- W (space group Pm-3n), Si_i migration: optB86b-vdW on r2SCAN geometries (remark: the same calculation in r2SCAN missed its lab check) maximum saddle-point energy along the path, referenced to the guest atom on a substitutional site 5.09 eV